First-principles data

* Sc$_5$Se$_4$S(100) surface (space group I4/m, No. 87), slab thickness = 8.5 Å: HISS+SOC DOS within ~0.2 eV of E$_F$ 0.503 states/eV per atom
* La$_2$RhAl$_4$Ge$_2$(100) surface (space group I4/mmm, No. 139), slab thickness = 6.4 Å: N12 DOS within ~0.2 eV of E$_F$ 0.582 states/eV per atom
* Ba$_2$SrMg(110) surface (space group P4/mmm, No. 123), slab thickness = 15.3 Å: HSE DOS within ~0.2 eV of E$_F$ 1.121 states/eV per atom
* Au5Ag4Al (space group P4/mmm), (110) surface, 4.2 Å film: r2SCAN+rVV10 DOS within ~0.2 eV of E$_F$ 0.321 states/eV per atom
* Hf$_2$As(10$\bar{1}$0) surface (space group P$\bar{6}$2m, No. 189), slab thickness = 6.2 Å: r2SCAN+SOC DOS within ~0.2 eV of E$_F$ 0.721 states/eV per atom
* Zr2Co2Sn (space group P4/mbm), (100) surface, 14.2 Å film: DFT-LDA DOS within ~0.2 eV of E$_F$ 0.776 states/eV per atom
* Sc$_3$Ru$_2$Pt, (101) film, roughly 12 Å in thickness, corresponding to a {310} face of the cubic parent: rev-vdW-DF2 DOS within ~0.2 eV of E$_F$ 0.489 states/eV per atom
* HfZrSbAs(11$\bar{2}$0) surface (space group P$\bar{6}$m2, No. 187), slab thickness = 3.9 Å: GGA-PBEsol DOS within ~0.2 eV of E$_F$ 0.598 states/eV per atom
* Ti$_4$SnC$_2$P (space group P$\bar{6}$m2, No. 187): r²SCAN DOS within ~0.2 eV of E$_F$ 0.323 states/eV per atom
* YPtAg$_2$(100) surface (space group I4/mmm, No. 139), slab thickness = 8.0 Å: N12 DOS within ~0.2 eV of E$_F$ 0.525 states/eV per atom
* LaIrZn (space group P$\bar{6}$m2, No. 187): r2SCAN+D3(BJ)-ATM+SOC DOS within ~0.2 eV of E$_F$ 0.473 states/eV per atom, mean magnitude of the group velocity on the Fermi surface 3.956 10⁵ m/s
* La$_3$In$_2$Ge(10$\bar{1}$0) surface (space group P$\bar{3}$m1, No. 164), slab thickness = 18.6 Å: AM05 DOS within ~0.2 eV of E$_F$ 0.808 states/eV per atom
* body-centered cubic Na(111) surface, slab thickness = 4.8 Å: WC (remark: doubtful) DOS within ~0.2 eV of E$_F$ 0.560 states/eV per atom
* UCuAs$_2$ (space group P4/nmm, No. 129): PBEsol+SOC DOS within ~0.2 eV of E$_F$ 1.494 states/eV per atom, highest spin moment of any atom 1.571 μB, max. abs. orbital moment on a single atom 2.117 μB
* HfSnSe2Te2 (space group C2/m): r²SCAN DOS within ~0.2 eV of E$_F$ 0.388 states/eV per atom
* Ti3TaCoAl5 (space group P4mm): r2SCAN+rVV10 DOS within ~0.2 eV of E$_F$ 0.661 states/eV per atom